rutile SnO2 in P42/mnm, interstitial As
functional: r²SCAN
Bader charge of the As atom in charge state +5: 2.81 e

wurtzite BeO in P63mc, As replacing Be
functional: r²SCAN
Bader charge of the As atom in charge state -5: -2.15 e

ferroelectric LiTaO3, As interstitial
functional: r²SCAN
Bader charge of the As atom in charge state +5: 2.85 e
Bader charge of the As atom in charge state -1: -0.14 e
Bader charge of the As atom in charge state -3: -1.10 e

rhombohedral Pb2ZrTiO6 in R3m, As replacing O, on the 9b site with 1 Zr + 1 Ti + 1 Pb neighbours at a mean 2.19 Å
functional: r²SCAN
Bader charge of the As atom in charge state +5: 1.39 e
Bader charge of the As atom in charge state +3: 0.73 e
Bader charge of the As atom in charge state -1: -1.12 e

ferroelectric orthorhombic ZrO2, As interstitial
functional: r²SCAN
remark: this charge state isn't settled
Bader charge of the As atom in charge state +5: 2.88 e
Bader charge of the As atom in charge state +3: 1.84 e
Bader charge of the As atom in charge state +1: 0.78 e

rutile TiO2 in P42/mnm, As interstitial
functional: r²SCAN
Bader charge of the As atom in charge state +5: 2.89 e
Bader charge of the As atom in charge state +3: 1.97 e
Bader charge of the As atom in charge state +1: 1.26 e

bixbyite In2O3 in Ia-3, As on O's site
functional: r²SCAN
Bader charge of the As atom in charge state +5: 1.72 e
Bader charge of the As atom in charge state +4: 1.15 e
Bader charge of the As atom in charge state +3: 0.81 e
Bader charge of the As atom in charge state +1: -0.18 e

B-Nb2O5 in C2/c, As replacing O, on the 8f site with 2 Nb neighbours at a mean 1.94 Å
functional: r²SCAN
Bader charge of the As atom in charge state +5: 1.88 e
Bader charge of the As atom in charge state +3: 1.08 e
Bader charge of the As atom in charge state -1: -0.45 e